Computed values

crystal & space group & system & functional & remark & result \\
\hline
cubic BAs & F-43m, no. 216 & Cr dopant on a B site (Cr_B), neutral, 3 unpaired electrons & r2SCAN & rough, as an atom is too loosely held to be harmonic & stretching force constant between Cr and As (the nearest As) 13.5 eV/Å²; stretching force constant between Cr and As (the 2nd to 4th nearest As) 12.3 eV/Å² \\
zinc blende GaAs & F-43m, no. 216 & Cr dopant on a Ga site (Cr_Ga), charge -1, 4 unpaired electrons & r2SCAN & rough, as its electronic state depends on the k-points; sensitive to a small gap between the defect's levels & stretching force constant between Cr and As (the 3 nearest As) 6.1 eV/Å²; stretching force constant between Cr and As (the 4th nearest As) 5.7 eV/Å² \\